First-principles data

| Crystal | Symmetry | Theory | Energy of formation [eV/atom] | measured |
|---|---|---|---|---|
| K6Ir2O9 | Pmmn | r2SCANh | -1.30 | - |
| Zr2TaSi | P42/n | DFT (r2SCAN) | -0.51 | - |
| Zr2SbSe6 | P-31m | r2SCAN+rVV10 | -1.08 | - |
| Li2PbTeO6 | Pnn2 | r2SCAN+rVV10 | -1.51 | - |
| HgVO3 | Pnma | r2SCAN+U | -1.57 | - |
| ScZrBi2 | P-6m2 | r2SCAN+rVV10 | -0.64 | - |
| ScNi4Ge2 | P4_2/mnm | DFT (r2SCAN) | -0.49 | - |
| CsBa2TcO6 | P2_1/c | DFT (r2SCAN) | -2.23 | - |
| ZnV3O8 | C2/c | r2SCAN+U | -2.28 | - |
| tetragonal CsN3 | - | DFT (r2SCAN) | -0.19 | formation enthalpy -2.4 kcal/mol (298 K) |
| ReAlSi | P4/nmm | vdW-DF-cx | -0.49 | - |
| NaGe2SiP3 | Pmc2_1 | DFT (r2SCAN) | -0.29 | - |
| RaBa3SrO(O2)4 | I4mm | DFT (r2SCAN) | -2.16 | - |
| Li7BiSe2 | P6_3/mmc | DFT (r2SCAN) | -1.07 | - |
| NaCu9 | P4/nmm | r2SCAN+rVV10 | 0.08 | - |
| RbBa3BiZn2Ge3O14 | P2_1 | DFT (r2SCAN) | -2.07 | - |
| Li11Mg2Ga5Al6O24 | C2/m | DFT (r2SCAN) | -2.63 | - |
| NaLiSc2Te4 | P-3m1 | r2SCAN+rVV10 | -1.40 | - |
| Hg3Ge17 | Fd-3m | r2SCAN+rVV10 | 0.04 | - |
| ScOF | P4_2/m | r2SCAN+rVV10 | -4.06 | - |
| Pd6In2B | P6_3mc | DFT-PBEsol | -0.51 | - |
| MnMo2O4 | Fd-3m | r2SCAN+U | -1.98 | - |
| PtSn4Te2 | P-3m1 | DFT (r2SCAN) | -0.20 | - |
| Tm2Te3 | Fddd | DFT (r2SCAN) | -1.65 | - |